According to DFT-r2SCAN, calcium gallate (space group Pna21) (600 K) has a phonon frequency below which 50% of the heat is carried for a grain size of 100 nm of 49 1/cm and a phonon frequency below which 90% of the heat is carried for a grain size of 100 nm of 204 1/cm. According to r2SCAN+rVV10, SrYAgSe3 (space group P21/m) (300 K) has a phonon frequency below which 50% of the heat is carried for a grain size of 100 nm of 44 1/cm and a phonon frequency below which 90% of the heat is carried for a grain size of 100 nm of 138 1/cm.